First-principles data

PBEsol run on perovskite potassium vanadium trifluoride in Pm-3m, substitutional Sr on the K site, 1 in every 8 substituted (remark: not the ground state) finished: net spin magnetisation per cell = 24.93 Bohr magnetons, highest spin magnetic moment among all atomic sites = 2.413 Bohr magnetons
PBEsol run on K2NaAlP2 in Ibam, substitutional Hg on the Na site, with 10% mercury (remark: doubtful: the moment doesn't fit the electron count, so bands are partly filled on this k-mesh) finished: net spin magnetisation per cell = 0.750 Bohr magnetons, highest spin magnetic moment among all atomic sites = 0.129 Bohr magnetons
LDA run on KH in Fm-3m, neutral H vacancy, 32-atom cell finished: net spin magnetisation per cell = 1 Bohr magnetons, highest spin magnetic moment among all atomic sites = 0.009 Bohr magnetons
r2SCAN+rVV10 run on LuGe2TaO8 in I-4, N substituting for O (site 2 of 2), 1 in 16 finished: net spin magnetisation per cell = 1 Bohr magnetons, highest spin magnetic moment among all atomic sites = 0.632 Bohr magnetons
MS0 run on InAl3P2As2 in Pm, neutral P interstitial, 32-atom cell (remark: doubtful) finished: net spin magnetisation per cell = 0.333 Bohr magnetons, highest spin magnetic moment among all atomic sites = 0.062 Bohr magnetons
r2SCAN+D3(BJ)-ATM run on LuH2O2Cl in P2_1/m, neutral Lu vacancy, simulation box of 24 atoms finished: net spin magnetisation per cell = 3 Bohr magnetons, highest spin magnetic moment among all atomic sites = 1.026 Bohr magnetons
r2SCAN+rVV10 run on Li2TlMnBr6 in P-1, neutral Li self-interstitial, simulation box of 30 atoms finished: net spin magnetisation per cell = 13 Bohr magnetons, highest spin magnetic moment among all atomic sites = 4.332 Bohr magnetons
mBEEF run on BaAl2O4 in Ama2, neutral Ba vacancy, 42-atom cell finished: net spin magnetisation per cell = 2 Bohr magnetons, highest spin magnetic moment among all atomic sites = 0.304 Bohr magnetons